amorphous SiO2 with 4.1 OH per nm², C atom (in a molecule with no bond to the surface; bonded to 2 H and 2 C) of intact adsorbed Si(nPr)(OMe)3, coverage 0.69 per nm² / HSE06 ΔSCF on r2SCAN+rVV10 geometries (remark: not checked against measurements; one small patch, and a learned potential made the glass; the surface is metastable, as it has a lower form) / core-level C 1s binding-energy shift (relative to C bonded to 2 H and 2 C in gaseous Si(nPr)(OMe)3) -0.51 eV
4H-SiC, point defect Si_i, 4H polytype, charge +2, atom: C with 5 Si at 1.86 to 2.05 Å, 1.9 Å from the defect / PBEsol ΔSCF on r2SCAN geometries (remark: such values missed their lab check) / ΔEB(C 1s) relative to the same site in the perfect lattice 1.89 eV / C 1s core-level shift with respect to the site-averaged pristine bulk value 1.87 eV
(111) face of TiN with a full O adlayer, one-third H-capped, occupying the positions of the missing next N layer, C atom (in C7H18NSi, which has no bond to the surface; bonded to 3 H and Si; C-Si 1.87 Å) of reacted trimethyl(pyrrolidino)silane (turned into C7H18NSi (with H from the slab, with no bond to the surface)), areal coverage of 1.08 per square nanometer / r2SCAN ΔSCF on r2SCAN+rVV10 geometries (remark: not checked against measurements; an idealized termination; other products may be lower; a charge-transfer final state, so the main line may lie higher) / core-level C 1s binding-energy shift (relative to C bonded to 3 H and Si in gaseous SiMe3(NC4H8), after adding the adsorbate-free surface's work function) 0.19 eV / final-state (screening) part of the C 1s shift (relative to C bonded to 3 H and Si in gaseous SiMe3(NC4H8), after adding the adsorbate-free surface's work function) -1.61 eV
bare CoSi2(111), ending in a Si-Co-Si trilayer, C atom (in CH3Al; bonded to 3 H and Al) of reacted AlHMe2 (split into CH3Al (on Co and Si), H (on Co and Si) and CH3 (on Si)), coverage 0.91 per nm² / r2SCAN ΔSCF on r2SCAN+rVV10 geometries (remark: not checked against measurements; other products may be lower) / core-level C 1s binding-energy shift (relative to C bonded to 3 H and Al in gaseous AlHMe2, after adding the adsorbate-free surface's work function) -1.33 eV / initial-state part of the C 1s shift (relative to C bonded to 3 H and Al in gaseous AlHMe2, after adding the adsorbate-free surface's work function) 0.78 eV / final-state (screening) part of the C 1s shift (relative to C bonded to 3 H and Al in gaseous AlHMe2, after adding the adsorbate-free surface's work function) -2.11 eV
adsorbate-free Pt(111), C atom (in C10H9Ru; bonded to H, 2 C and Ru; one of 9 alike) of the adsorbed product of the step RuCp2 → C10H9Ru* + H* (RuCp2 dissociates at a C-H bond of a ring), areal coverage of 0.94 per square nanometer / RPBE ΔSCF on r2SCAN+rVV10 geometries (remark: not checked against measurements; the program warned about the relaxation's electronic state; the product may have lower forms; a charge-transfer final state, so the main line may lie higher) / C 1s core-level shift relative to C bonded to H, 2 C and Ru in gas-phase RuCp2 (adsorbate-free surface's work function added) 0.35 eV
bare Ru(0001), C atom (bonded to H and 2 C) of intact adsorbed pyridine, coverage 0.99 per nm² / RPBE ΔSCF on r2SCAN+rVV10 geometries (remark: not checked against measurements) / core-level C 1s binding-energy shift (relative to C bonded to H and 2 C in gaseous pyridine, 1.39 and 1.39 Å from its heavy neighbours, after adding the adsorbate-free surface's work function) -1.51 eV
p(2×2) asymmetric-dimer reconstruction of clean Si(100), C atom (in C4H13N2Si; bonded to 3 H and N; C-N 1.45 Å) of reacted SiH(NMe2)3 (split into C4H13N2Si (on Si) and C2H6N (on Si)), areal coverage of 0.85 per square nanometer / r2SCAN ΔSCF on r2SCAN+rVV10 geometries (remark: not checked against measurements; other products may be lower) / C 1s core-electron binding energy shift (ΔCEBE) from C attached to 3 H and one N in gaseous (Me2N)3SiH -0.18 eV / initial-state contribution to the C 1s core-level shift relative to C bonded to 3 H and N in gas-phase SiH(NMe2)3 1.38 eV / final-state (screening) part of the C 1s shift (relative to C bonded to 3 H and N in gaseous SiH(NMe2)3) -1.56 eV
wurtzite AlN in P63mc, C on N's site next to Si on Al's site, charge 0, atom: C with 1 Si at 1.78 Å and 3 Al at 1.93 to 1.95 Å, part of the defect / HSE06 ΔSCF on r2SCAN geometries (remark: such values missed their lab check) / C 1s binding energy minus that of carbon substituting for nitrogen in charge state -1 1.26 eV